Pd6ZrLi [Fm-3m] was studied in DFT-r2SCAN, where its mean atomic volume equals 15.3 Å^3/atom.